DFT results

[PBE+D3(BJ)] AlB3N4 [Imm2, orthorhombic], at 4 GPa: d_max from B to its first coordination shell = 1.566 Å, ΔV/V_0 = -8.820 %